formula, space group, system, method, remark, result, lab value
sodium metasilicate, #36, -, SOGGA, doubtful, hole effective mass mh* harmonically averaged over directions 3.176 m_e, -
Mg2ZnAl2, P2/m, -, PBEsol, -, atomic volume 18 Å³ per atom, -
CoNiAu2Cu2In2, #115, "superlattice, 1/1 stacking", MACE-MPA-0 (machine-learned potential), not the ground state; doubtful: it relaxed to a cell whose proportions differ from the given one's by over 8%, enthalpy of formation 0.0 eV atom⁻¹, -
Ca4CdSnPb, R-3m, 2 + 2 superlattice, OFR2, doubtful: it includes the strain energy of another functional's geometry, enthalpy of formation -0.6 eV atom⁻¹, -
BaPtGaSn2, I4mm, -, LDA, doubtful: it includes the strain energy of another functional's geometry, enthalpy of formation -0.7 eV atom⁻¹, -
Sr2Li2BiSbTe6, Pm, 1 + 1 superlattice, r²SCAN, -, atomic volume 33 Å³ per atom, -
GdLuTi4Ir4, P4/nmm, 2 + 2 superlattice, PBEsol, -, enthalpy of formation -0.8 eV atom⁻¹, -
Sr3MgSe2S2, #99, "superlattice, 4/4 stacking", LDA, doubtful: it includes the strain energy of another functional's geometry, enthalpy of formation -1.9 eV atom⁻¹, -
NdPt2SiGe, #107, "superlattice, 1/1 stacking", LDA, -, average DOS within approximately ±0.4 eV of the Fermi level 2.303 states/eV per atom; near-EF spin polarization 69.55 %; largest local spin magnetic moment μ_spin 3.226 Bohr magnetons, -
VIr2, C2/m, -, PBEsol, -, average DOS within approximately ±0.4 eV of the Fermi level 0.929 states/eV per atom; maximum zone-centre vibrational frequency of the computational cell 294.8 cm⁻¹, -
germanium(IV) sulfide, #137, -, evGW0@r2SCAN, -, calculated band gap 2.9 eV, "GeS2 (amorphous): optical gap 3.07 eV (298 K, Tauc gap)"
CuNi intermetallic, #164, "superlattice, 2/2 stacking", CHGNet 0.3.0 (machine-learned potential), -, atomic volume 11 Å³ per atom, -